compound; symmetry; case; method; vibrational quantum of C for the lower of two modes orthogonal to the reaction coordinate (rigid host) [meV]; higher vibrational energy ħω of C perpendicular to the migration path (host atoms fixed) [meV]
osmium (Os); P6_3/mmc; C_i migration, at the top of the highest barrier on the 3D diffusion pathway, 3 Os neighboring C; r2SCAN meta-GGA; 107; 114